First-principles data

rev-vdW-DF2 on r2SCAN+rVV10 geometries predicts that the reaction Si-N + CH3OH → Si-OCH3 + H-N of one molecule with one Si-N bond in amorphous SiBCN (hydrogen content 8 at.%, cell composition Si28B24N54C8H10) (at a typical 1.79 Å bond making Si–N–Si angles of 114° and 132°, target Si bonded to 4 N, leaving N to 3 Si) (remark: barely checked against measurements; the glass is a bond-switching model; other bonds change too; this glass's gap and easiest reactions may be those of defects; probably about 0.2 eV too low, to judge by coupled cluster on molecules; the attacked bond doesn't fully break) has a transition-state energy relative to the gas-phase molecule and pristine glass of 2.78 eV and an activation energy relative to the molecule's lowest-energy state next to the bond of 3.42 eV.